PtPdSi2 [Pmn21], (100) surface, 3.6 Å film; r²SCAN; electron work function 5.07 eV
HfZrSn$_{2}$Se$_{8}$, 2D form; GGA-PBEsol (remark: doubtful); electron work function 5.81 eV